According to r2SCAN, La2PdAu4Ga3 (#115) has a Pd quadrupolar coupling magnitude of 61.7 MHz and a frequency of the uppermost Pd NQR line of 18.5 MHz. At the r²SCAN+rVV10 level, Cs2NaSnSb2 (#72) shows a Sb quadrupolar coupling magnitude of 347 MHz and a frequency of the uppermost Sb NQR line of 95.6 MHz. According to r²SCAN+rVV10, AlNb4Te4Se4 (#216) has a Nb quadrupolar coupling magnitude of 29.1 MHz, a frequency of the uppermost Nb NQR line of 4.78 MHz, a main component V_zz of the EFG tensor at Te of 15.7 ×10²¹ V/m², a Te-site field-gradient asymmetry parameter of 0.00, a main component V_zz of the EFG tensor at Se of -3.35 ×10²¹ V/m² and a Se-site field-gradient asymmetry parameter of 0.44. According to r²SCAN+rVV10, CuC10N3H9Cl2 (#5) has a Cl quadrupolar coupling magnitude of 23.9 MHz and a frequency of the uppermost Cl NQR line of 12.0 MHz.